Compound  Space group  Functional  Bader volume averaged over Mn sites [Å3]  Bader volume averaged over Pd sites [Å3]  Bader volume averaged over Au sites [Å3]
Mn3Pd12Au  P4/mmm  r2SCAN  10.8  15.9  17.2